gaseous W(CO)3(N2), name: tricarbonyl(dinitrogen)tungsten by ωB97X-D3(BJ) -> widest angle at tungsten between W–C and W–N bonds 178 °